1. ErNi10Si2 (P4/nmm): r²SCAN permittivity at 633 nm (ε1) -5.5, permittivity at 633 nm (ε2) 23
2. Cu2InGaS4 (I-42m, #121): r²SCAN field gradient Vzz (Cu) -0.95 ×10²¹ V/m², field gradient's asymmetry (Cu) 0.00, quadrupole coupling size (Cu) 5.05 MHz, highest NQR line (Cu) 2.52 MHz, field gradient Vzz (In) 3.46 ×10²¹ V/m², field gradient's asymmetry (In) 0.00
3. YRhPdAu (Pmmm, #47): r²SCAN resistivity times mean free path along worst axis 15.2 ×10⁻¹⁶ Ω m²
4. LaBS3O12 (C2/c): r²SCAN hole mass (along c) 40 m_e
5. CaCoB4 (Pbam): r²SCAN quadrupole coupling size (Co) 91.7 MHz, highest NQR line (Co) 19.6 MHz
6. Bi2AlSe4Br (C2/m, #12): r2SCAN+rVV10 quadrupole coupling size (Al) 5.17 MHz, highest NQR line (Al) 1.51 MHz, field gradient Vzz (Br) -16.0 ×10²¹ V/m², field gradient's asymmetry (Br) 0.72, quadrupole coupling size (Br) 119 MHz, highest NQR line (Br) 64.6 MHz
7. LaCuAgSn2 (I-4m2): r²SCAN electrons per atom (filled shells, La 5d) 2.2, band centre from the Fermi level (filled shells, La 5d) -2.18 eV, electrons per atom (filled shells, La 4f) 0.2, band centre from the Fermi level (filled shells, La 4f) -1.46 eV, electrons per atom (filled shells, Cu 3d) 9.8, band centre from the Fermi level (filled shells, Cu 3d) -3.02 eV
8. Y3Ni7Al2 (R-3m, #166): r²SCAN formation energy -0.49 eV per atom
9. Na4Sc3UTe8 (R-3m, #166): r2SCAN+rVV10 mean Bader charge (Na) 0.85 e, mean Bader charge (Sc) 1.72 e, mean Bader charge (U) 1.70 e, mean Bader charge (Te) -1.28 e
10. schmitterite (uranyl tellurite) (Pbcm, #57): r2SCAN+rVV10 shifted to the HSE06 gap refractive index at long wavelengths 2.06, electronic permittivity 4.25, refractive index at 589 nm 2.12, birefringence at long wavelengths 0.066, birefringence at 589 nm 0.089, Abbe number 24 [measured: UTeO5 (schmitterite, Pca21): refractive index = 2.05 (at 589 nm, middle principal value)]
11. Ti3RuS6 (R-3, #148): r²SCAN states at the Fermi level per eV per atom of its element (Ti 3d) 1.18, states at the Fermi level per eV per atom of its element (Ru 4d) 0.77, states at the Fermi level per eV per atom of its element (S 3p) 0.10
12. Lu5Y3O12 (I212121, #24): r²SCAN hole mass (along a) 3.8 m_e, hole mass (along c) 4.1 m_e, hole mass (along b) 5.7 m_e
13. Y2AuSn3 (Fmmm, #69): r²SCAN reflectance (450 nm) 52 %, reflectance (550 nm) 57 %, reflectance (633 nm) 62 %, reflectance (650 nm) 61 %
14. LaMnPdSi2 (I-4m2, #119): r²SCAN electrons per atom (filled shells, La 5d) 2.3, band centre from the Fermi level (filled shells, La 5d) -2.69 eV, electrons per atom (filled shells, La 4f) 0.2, band centre from the Fermi level (filled shells, La 4f) -2.03 eV, electrons per atom (filled shells, Mn 3d) 5.5, band centre from the Fermi level (filled shells, Mn 3d) -3.18 eV
15. La4AsP3 (Cmmm): HSE calculated least direct gap 0.07 eV, calculated band gap with spin-orbit coupling 0.00 eV
16. orthorhombic bismuth vanadate: r²SCAN distance to the next valence band 0.00 eV